Calculated properties

Ge2Si(10-10) (space group P-3m1, No. 164), 3.4 Å thick hydrogen-passivated film by DFT-PBEsol → calculated E_gap 2.21 eV
BaAg3Sb2 (space group C2/m, No. 12) by DFT-PBEsol → density of states N(E) averaged over approximately EF ± 0.4 eV 0.244 states/eV per atom